Formula, Symmetry, Method, Remark, Energy of mixing from AuN2Te and AuN2Se in the P-1 structure [meV/atom]
triclinic Au₂N₄TeSe, P1, LDA, doubtful: it includes the strain energy of another functional's geometry, 2.526